We ran rSCAN on CsRbK2Na4Se4 in I4mm, No. 107 (remark: doubtful: it includes the strain energy of another functional's geometry) and found that its enthalpy of mixing ΔH_mix from the P4mm end members RbKNa2Se2 and CsKNa2Se2 is 1.117 meV per atom.